Task: estimate the transition-state theory on r²SCAN+rVV10 result for bis(acetylacetonato)dicarbonylruthenium adsorbed on a full inhibitor layer of aniline (bound by aniline → C6H6N* + ½ H2; 5.4 per nm²), less one molecule per cell, on bare Cu(111) (1.48 nm² cell, gas at 10 Pa) (remark: not checked against measurements; with estimated vibrations).
Answer: log10 of the equilibrium fractional coverage by the intact molecule at 250 °C, ignoring reactions -10.3